Calculated properties

At the r2SCAN+rVV10 level, La₃S₄ (R-3m, rhombohedral) shows a theoretical band gap of 0.00 eV.

According to SCAN+rVV10, C7H6N2 (P21) (at 2 GPa) has a theoretical smallest direct gap of 3.638 eV.